Calculated properties

At the PBEsol level, the (10-10) surface of LaPdHg (space group P-62m) (13.4 Å film) shows a surface energy per unit area of 1.20 J/m2.